Al/Ru-terminated RuAl(110) with adsorbed CCHCHCHCCC; r2SCAN+rVV10//rev-vdW-DF2 (remark: the same calculation in rev-vdW-DF2 missed its lab check; the slab's lower magnetic state isn't used); formation energy referenced to gas-phase CH₄ and H₂: 9.01 eV
hydrolytic cleavage of the germanium–silicon bond of the SiGe model compound Ge(OH)₃-SiH₃ by H₃O⁺ in aqueous acid, with 3 extra water molecules treated explicitly, 1 mol L⁻¹ etchant, via a dissociative pathway; LC-ωPBE-D3(BJ)/SMD//B3LYP-D4 (remark: this method missed its lab check; the change with temperature is unreliable; probably too high, as the hydronium must stay beside the bond; ωB97M-V's barriers for Ge and SiGe are far above those from measured etch rates); decadic logarithm of the Eyring–Polanyi rate per bond in s⁻¹ at 80 °C with etchant at 1 mol dm⁻³: -23.9; decadic logarithm of the Eyring–Polanyi rate per bond in s⁻¹ at 160 °C with etchant at 1 mol dm⁻³: -19.0
amorphous Ga2O3, O atom (bonded to 3 Ga; 3.01 Å from the defect) at an O vacancy holding one H (charge +1; as H on metal; the missing O was bonded to 3 Ga; nearest metals Ga at 1.7 Å, Ga at 1.9 Å, Ga at 2.8 Å, Ga at 2.9 Å and Ga at 3.2 Å); r2SCAN meta-GGA (remark: not checked against measurements; a learned potential made the glass; without the cell's charged background, about 0.2 eV higher per unit of positive charge; with the core hole its sign may differ); O 1s binding energy shift without final-state effects, relative to the O average in the defect-free film: -0.43 eV; defect-induced initial-state shift in the O 1s binding energy of the same atom: 0.06 eV
wurtzite AlN [P63mc], Co on Al's site, charge +2, no free-carrier scattering, 1e20 defects/cm³, averaged over directions; r2SCAN + T-matrix and Boltzmann transport (remark: this method missed its lab check on dopants that give free carriers; the defect's scattering is probably a little low); LTC at room temperature with a 20 nm boundary MFP: 27.6 W/(m K); LTC at room temperature with a 100 nm boundary MFP: 56.8 W/(m K); LTC at room temperature with a 1000 nm boundary MFP: 104 W/(m K)
bare monoclinic ZrO2(001), etch step *ZrBr2 + HBr(g) → *ZrBr2-Br + H (on 1 O), where Br is shared with Zr (HBr splitting its H-Br bond; once the site has reacted with 2 HBr), 1.07 nm² cell; r2SCAN+rVV10 (remark: not checked against measurements; other bonds change too; the product isn't quite the equation's; the surface is metastable, as it has a lower form); energy of the product state with respect to the non-interacting reactants: 0.60 eV
vacancy-compensated La-doped Pca2₁ Hf₀.₇₅Zr₀.₂₅O₂, La on 6.25% of cation sites and vacancies on 1.56% of O sites, zero stress, single Hf₂₃Zr₇La₂O₆₃ SQS, lowest-energy unconstrained switching path found, 32 f.u. reversed; r2SCAN meta-GGA (remark: not checked against measurements); ferroelectric switching barrier: 46.7 meV per formula unit
Ru(0001), with a quarter layer of O in hcp hollows (2×2), C atom (bonded to 3 H and N; one of 8 alike) of intact adsorbed Zr(NMe2)4, coverage 0.99 per nm²; RPBE ΔSCF on r2SCAN+rVV10 geometries (remark: not checked against measurements); core-level C 1s binding-energy shift (relative to C bonded to 3 H and N in gaseous Zr(NMe2)4, a mean over 8 such atoms, after adding the adsorbate-free surface's work function): -1.15 eV
excess Ti atom in non-crystalline Mo₂C, inserted into the largest voids, then relaxed, average over sites; r2SCAN meta-GGA (remark: a learned potential made the glass); Bader charge of Ti at the saddle point of the lowest-barrier hop: 1.22 e; V_Bader(Ti) at the lowest-barrier saddle point: 9.7 Å^3; local magnetic moment of Ti at the transition state of the lowest-barrier jump: 0 Bohr magnetons; distance from Ti to its nearest atom at the easiest hop's saddle: 2.07 Å
amorphous InGaZnO4 with 6.9 OH per nm², band of the antisymmetric Al-C stretch of CH3 bonded to Al (mixed with the skeletal bend at Al bonded to two C and two O; one mode per cell) at the reacting site before the step O-H* + O-AlMe2* → (O)2AlMe* + CH4 (earlier: AlMe3 monomer binds at O-H and loses Me as CH4), 1.2 nm² cell; rev-vdW-DF2 (remark: such values missed their lab check in r2SCAN+rVV10; one small patch, and a learned potential made the glass); band position (harmonic approximation): 663 cm⁻¹
ZrSiO4 [I41/amd], vacancy of O, net spin 1 μB at charge -1 and 0 μB at charge -2, in a metastable form at charge -1; r2SCAN meta-GGA (remark: the spin is unsure; a lower electronic state was found; such values missed their lab check); Franck–Condon shift dFC in charge state -1, from the geometry of charge state -2: 0.89 eV; Huang–Rhys factor S for relaxation in charge state -1 from the geometry of charge state -2: 26; ħω_eff, charge state q = -1, along the -1/-2 configuration coordinate: 26 meV; ħω_eff, charge state q = -2, along the -1/-2 configuration coordinate: 29 meV; emission linewidth at 0 K for hole capture by the -2 charge state: 0.51 eV
hydroxylated α-Al₂O₃ (0001) facet with bridge-bonded OH at a surface concentration of 15.3/nm², C atom (in C10H14IrO4; bonded to O and 2 C; C-O 1.25 Å, C-C 1.42 to 1.52 Å; one of 2 alike) of the adsorbed product of the step O-H* + Ir(acac)3 → O-Ir(acac)2* + Hacac, adsorbate coverage of 0.73 per nm²; r2SCAN ΔSCF on r2SCAN+rVV10 geometries (remark: its lab check passed, but had no case like this; the product may have lower forms); EB(C 1s) (adsorbate-free surface E_vac = 0, calibrated to one experimental line): 290.16 eV
gallium monophosphide (GaP), nearest-neighbor Zn_Ga–Hᵢ pair, charge -1, spin 1/2, about Cs symmetry, nucleus: P with 4 Ga at 2.36 to 2.38 Å, 2.38 Å from the atom with the most spin; r2SCAN on HSE06 geometries (remark: this charge is never the stable one); integrated spin magnetization in the atom's Voronoi volume: 0.055 electrons